DFT results

formula & space group & case & method & remark & result & measured \\
\hline
tetragonal calcium titanium tin oxide Ca₂TiSnO₆ & P4/mmm & under an applied pressure of 6 GPa & GLLB-SC & - & calculated minimum direct band gap 4.627 eV & - \\
orthorhombic barium titanium oxide & - & (001)-plane biaxial strain: -1.6% & GW (G0W0@PBE) & - & calculated energy gap 3.60 eV & unstrained BaTiO3 (P4mm): band gap 3.25 eV \\
Na2HfMoO6 & R3 & - & DFT (PBE) & doubtful: it includes the strain energy of another functional's geometry & E_f -2.38 eV atom⁻¹ & - \\
orthorhombic In₄Te₂SeS & Fmm2 & ε_biax = +2% in the (010) plane, all other strains zero & DFT (PBEsol) & - & E_strain 3.994 meV atom⁻¹; average in-plane normal stress (+ tensile, − compressive) 1.298 GPa & - \\
orthorhombic Sc₃Al₂B₃N₈ & Pmm2 & - & PBE+D3(BJ) & - & atomic volume 12.1 Å^3/atom & - \\
Hf2GeSiO8 & Cmmm & - & DFT (PBE) & - & bulk elastic modulus 223 GPa & - \\
trigonal WMo₃S₇Te & P3m1 & (0001)-plane biaxial strain: -1% & PBE+D3(BJ) & - & atomic volume 17.8 Å^3/atom & - \\
vacancy-ordered double perovskite rubidium hexaiodoplatinate(IV) & - & - & r2SCAN meta-GGA & - & electron effective mass 0.36 m₀ & - \\